{"formula": "freestanding ZrO2 membrane with (111) faces and 6 cation layers, derived from the polar oIII polymorph (Pca2_1)", "case": "polar axis c, 1 OH⁻ on the positive face and 1 H⁺ on the negative face, with 2 Gd for Zr and 1 O vacancy per 46 Å² cell, dopants in the outermost cation layer at the positive face", "xc": "PBEsol on r2SCAN+rVV10 geometries", "remark": "not checked against measurements; includes a lasting rearrangement of the host", "dissolution energy of bixbyite Gd2O3 with displaced host cations forming monoclinic ZrO2 [eV per Gd]": -0.852}
{"formula": "free-standing HfO2 slab (parent phase: antipolar orthorhombic Pbca, orientation: (001), cation layers: 6)", "case": "orientation referred to a 10.0 Å × 5.2 Å × 5.0 Å cell, uncovered faces, each 52 Å² cell containing 2 Gd in place of central-layer Hf plus 1 O vacancy", "xc": "PBEsol on r2SCAN+rVV10 geometries", "remark": "not checked against measurements; includes a rearrangement of a face", "dissolution energy of bixbyite Gd2O3 with displaced host cations forming monoclinic HfO2 [eV per Gd]": 0.322, "absolute value of the change in the vacuum potential jump on dopant incorporation [eV]": 1.05}
{"formula": "unsupported 6-cation-layer Hf0.5Zr0.5O2 (101) slab cleaved from the tetragonal P42/nmc phase", "case": "indexed on a 3.6 × 3.6 × 5.2 Å cell, Hf and Zr in alternate planes, with 2 H2O taken up on each face, doped with 2 Gd for Hf and 1 O vacancy per 45 Å² cell, dopants in the outermost cation layer at the face with the higher vacuum level before doping", "xc": "r2SCAN+rVV10", "remark": "not checked against measurements", "dissolution energy of bixbyite Gd2O3 with displaced host cations forming monoclinic HfO2 [eV per Gd]": -0.761}